compound	symmetry	functional	remark	alloy formation enthalpy from the R-3m parent compounds Al2ZrN2 and Al2HfN2 [meV atom⁻¹]
Al4HfZrN4	P2/m, #10	rev-vdW-DF2	doubtful: it includes the strain energy of another functional's geometry	0.374